DFT results

Task: estimate the derived from HSE06, and from a hydrogen-like model (on r2SCAN's band mass), and from the study of a defect (r2SCAN, against HSE06's band edges) result for an interstitial H atom in orthorhombic ordered Ge0.75Si0.25O2 (Cmmm, No. 65).
Answer: energy of formation of singly positively charged hydrogen with the Fermi energy at the hydrogen donor level 3.07 eV

Q: What does r²SCAN give for tetragonal AlLa4N3 (I4mm, No. 107)?
A: The ΔE_f is -1.25 eV/atom.

Task: estimate the r2SCAN+rVV10 result for orthorhombic Ni3P(201) surface (Pnma, No. 62) (non-spin-polarized).
Answer: electron work function 5.06 eV

Q: What does HSE06 give for hexagonal AlBa2InO5 (P-6m2, No. 187)?
A: The calculated E_g (direct) is 3.76 eV, the mass per unit volume is 5.52 g cm⁻³ and the energy relative to the most stable decomposition products is 22 meV/atom.